First-principles data

Within DFT-HSE06, the (Ca_{Y}–H_{i}) defect complex in C-type yttrium oxide (remark: the host may rearrange around Ca_Y(+1)) is found to have a binding energy Eb (Fermi level at the host's own trapped hole's level, energy released on pairing) of 0.01 eV. Within DFT-HSE06, the (Ge_{C}–Si_{C}) defect complex in cubic diamond (carbon) is found to have a binding energy Eb (Ge_{C}^{0} + Si_{C}^{0} + h⁺ -> (Ge_{C}-Si_{C})^{+1}, energy released on pairing) of -2.29 eV and a binding energy Eb (Ge_{C}^{0} + Si_{C}^{0} -> (Ge_{C}-Si_{C})^{0}, energy released on pairing) of -2.77 eV. The (Al_{Si}–In_{Si}) defect complex in c-silicon was studied in DFT-HSE06, where its binding energy Eb (EF at the VBM, energy released on pairing) equals 0.89 eV, its binding energy Eb (EF at midgap, energy released on pairing) equals -0.12 eV, its binding energy Eb (EF at the CBM, energy released on pairing) equals -0.73 eV and its binding energy Eb (neutral pair from neutral constituents, energy released on pairing) equals 0.89 eV. The (Vac_{As}–H_{i}) defect complex in cubic boron arsenide (space group F-43m, No. 216) was studied in DFT-HSE06 (remark: v_As–H_i can rearrange into a lower defect; v_As(+1) can rearrange into a lower defect), where its binding energy Eb (Vac_{As}^{+1} + H_{i}^{0} -> (Vac_{As}-H_{i})^{+1}, energy released on pairing) equals 3.43 eV. The (Al_{Ge}–Vac_{Ge}) defect complex in diamond-cubic germanium was studied in DFT-HSE06, where its binding energy Eb (Al_{Ge}^{-1} + Vac_{Ge}^{-2} -> (Al_{Ge}-Vac_{Ge})^{-3}, energy released on pairing) equals 0.68 eV. Within DFT-HSE06, the (Mg_{Hf}–Y_{Hf}) defect complex in polar orthorhombic hafnium oxide (space group Pca2_1, No. 29) (remark: the host may rearrange around Mg_Hf(+1); the host may rearrange around Y_Hf(+1)) is found to have a binding energy Eb (Fermi level at the host's own trapped hole's level, energy released on pairing) of 0.46 eV. Within PBE0, the (C_{Al}–F_{O}) defect complex in corundum (alumina) (remark: C_Al–F_O(-3) has rearranged away from the named sites; C_Al–F_O can rearrange into a lower defect; the host may rearrange around C_Al(-3)) is found to have a binding energy Eb (C_{Al}^{-3} + F_{O}^{0} -> (C_{Al}-F_{O})^{-3}, energy released on pairing) of 5.18 eV. The (C_{O}–N_{O}) defect complex in monoclinic zirconia was studied in DFT-r2SCAN (remark: the host may rearrange around C_O(+4); a level of C_O–N_O may be missing), where its binding energy Eb (C_{O}^{+4} + N_{O}^{-1} -> (C_{O}-N_{O})^{+3}, energy released on pairing) equals 3.12 eV. Within DFT-HSE06, Na on Sn's site next to a vacancy of Sn in alpha-SnO (space group P4/nmm) is found to have a binding energy Eb (Na_{Sn}^{-1} + Vac_{Sn}^{-2} -> (Na_{Sn}-Vac_{Sn})^{-3}, energy released on pairing) of -0.17 eV. F on O's site next to interstitial H in α-quartz SiO2 (space group P3221) was studied in PBE0, where its binding energy Eb (F_{O}^{+1} + H_{i}^{+1} -> (F_{O}-H_{i})^{+2}, energy released on pairing) equals -0.65 eV, its binding energy Eb (F_{O}^{+1} + H_{i}^{-1} -> (F_{O}-H_{i})^{0}, energy released on pairing) equals 3.65 eV and its binding energy Eb (F_{O}^{-1} + H_{i}^{-1} -> (F_{O}-H_{i})^{-2}, energy released on pairing) equals -0.55 eV. The (F_{N}–H_{i}) defect complex in wurtzite gallium nitride (space group P6_3mc, No. 186) was studied in DFT-HSE06, where its binding energy Eb (EF at the VBM, energy released on pairing) equals -0.80 eV, its binding energy Eb (EF at midgap, energy released on pairing) equals 0.04 eV, its binding energy Eb (EF at the CBM, energy released on pairing) equals 1.47 eV and its binding energy Eb (neutral pair from neutral constituents, energy released on pairing) equals 2.20 eV. Within PBE0, In on Ga's site next to In on Ga's site in β-Ga2O3 (space group C2/m) is found to have a binding energy Eb (In_{Ga}^{0} + In_{Ga}^{0} -> (In_{Ga}-In_{Ga})^{0}, energy released on pairing) of 0.01 eV. Within DFT-r2SCAN, the (Ta_{Hf}–Y_{Zr}) defect complex in HfZrO4 (HZO) (space group Pc, No. 7) (an ordered alloy) (remark: some electrons of Ta_Hf–Y_Zr(-3) may be the host's own) is found to have a binding energy Eb (Ta_{Hf}^{-2} + Y_{Zr}^{-1} -> (Ta_{Hf}-Y_{Zr})^{-3}, energy released on pairing) of -0.04 eV. The (La_{Zr}–N_{O}) defect complex in zircon (ZrSiO4) was studied in DFT-HSE06 (remark: La_Zr–N_O(+4) may not be converged; the host may rearrange around La_Zr–N_O(+4); N_O(+5) can rearrange into a lower defect; N_O(+5) may not be converged; the host may rearrange around N_O(+5)), where its binding energy Eb (La_{Zr}^{-1} + N_{O}^{+5} -> (La_{Zr}-N_{O})^{+4}, energy released on pairing) equals 1.26 eV. Within DFT-HSE06, the (I_{Te}–Vac_{Cd}) defect complex in zinc blende cadmium telluride is found to have a binding energy Eb (I_{Te}^{+1} + Vac_{Cd}^{0} -> (I_{Te}-Vac_{Cd})^{+1}, energy released on pairing) of 0.49 eV and a binding energy Eb (I_{Te}^{+1} + Vac_{Cd}^{-2} -> (I_{Te}-Vac_{Cd})^{-1}, energy released on pairing) of 0.95 eV. Li on Zn's site next to a vacancy of Zn in zinc-blende ZnSe (space group F-43m) was studied in DFT-HSE06 (remark: Li_Zn–v_Zn can rearrange into a lower defect; the host may rearrange around v_Zn(+1)), where its binding energy Eb (Li_{Zn}^{-1} + Vac_{Zn}^{+1} -> (Li_{Zn}-Vac_{Zn})^{0}, energy released on pairing) equals 0.65 eV. Within DFT-HSE06, C on As's site next to N on As's site in zinc-blende GaAs (space group F-43m) is found to have a binding energy Eb (C_{As}^{-1} + N_{As}^{0} -> (C_{As}-N_{As})^{-1}, energy released on pairing) of -0.22 eV. Within DFT-r2SCAN, the (Ta_{W}–H_{i}) defect complex in 2H-tungsten diselenide is found to have a binding energy Eb (Ta_{W}^{-1} + H_{i}^{+1} -> (Ta_{W}-H_{i})^{0}, energy released on pairing) of 0.67 eV. Within DFT-r2SCAN, Ga on Si's site next to interstitial F in 4H-SiC (space group P63mc) is found to have a binding energy Eb (Ga_{Si}^{-1} + F_{i}^{+1} -> (Ga_{Si}-F_{i})^{0}, energy released on pairing) of 0.54 eV and a binding energy Eb (Ga_{Si}^{-1} + F_{i}^{-1} -> (Ga_{Si}-F_{i})^{-2}, energy released on pairing) of -0.32 eV. The (Be_{In}–Se_{P}) defect complex in cubic indium phosphide (space group F-43m, No. 216) was studied in DFT-HSE06, where its binding energy Eb (EF at the VBM, energy released on pairing) equals 0.43 eV, its binding energy Eb (EF at midgap, energy released on pairing) equals 0.43 eV, its binding energy Eb (EF at the CBM, energy released on pairing) equals 0.43 eV and its binding energy Eb (neutral pair from neutral constituents, energy released on pairing) equals 1.78 eV. Within DFT-r2SCAN, the (O_{N}–O_{i}) defect complex in beta-silicon nitride (space group P6_3/m, No. 176) (remark: the host may rearrange around O_N(-1); the host may rearrange around O_i(-2)) is found to have a binding energy Eb (O_{N}^{-1} + O_{i}^{-2} -> (O_{N}-O_{i})^{-3}, energy released on pairing) of 0.05 eV. Within PBE0, the (Ga_{Al}–Vac_{Al}) defect complex in w-aluminum nitride (remark: Ga_Al–v_Al can rearrange into a lower defect; v_Al can rearrange into a lower defect) is found to have a binding energy Eb (Ga_{Al}^{0} + Vac_{Al}^{+1} -> (Ga_{Al}-Vac_{Al})^{+1}, energy released on pairing) of 0.01 eV, a binding energy Eb (Ga_{Al}^{0} + Vac_{Al}^{0} -> (Ga_{Al}-Vac_{Al})^{0}, energy released on pairing) of 0.01 eV, a binding energy Eb (Ga_{Al}^{0} + Vac_{Al}^{-1} -> (Ga_{Al}-Vac_{Al})^{-1}, energy released on pairing) of 0.04 eV, a binding energy Eb (Ga_{Al}^{0} + Vac_{Al}^{-2} -> (Ga_{Al}-Vac_{Al})^{-2}, energy released on pairing) of 0.02 eV and a binding energy Eb (Ga_{Al}^{0} + Vac_{Al}^{-3} -> (Ga_{Al}-Vac_{Al})^{-3}, energy released on pairing) of 0.00 eV. The (Vac_{O}–Vac_{Si}) defect complex in hafnon (hafnium silicate) was studied in DFT-HSE06 (remark: the host may rearrange around v_O–v_Si(-4); v_O–v_Si(-4) may not be converged; v_O–v_Si can rearrange into a lower defect; v_Si(-4) may not be converged; v_Si can rearrange into a lower defect), where its binding energy Eb (Vac_{O}^{0} + Vac_{Si}^{-4} -> (Vac_{O}-Vac_{Si})^{-4}, energy released on pairing) equals -0.43 eV. Si on In's site next to a vacancy of In in bixbyite In2O3 (space group Ia-3) was studied in PBE0 (remark: the host may rearrange around Si_In–v_In(+2); the host may rearrange around v_In(+1)), where its binding energy Eb (Si_{In}^{+1} + Vac_{In}^{+1} -> (Si_{In}-Vac_{In})^{+2}, energy released on pairing) equals 1.08 eV.